Computed values

formula, space group, theory, remark, ΔH_mix relative to TaC (P6̄2m) and NbC (P6̄2m) [meV per atom]
TaNb₂C₃, #190, GGA-PBEsol, doubtful: the cell and its end members may not have kept one structure, -14.68